First-principles data

Q: What does PBE give for Ni2InSb (space group #4) (at 16 gigapascals)?
A: The average volume per atom is 14.9 Å3/atom.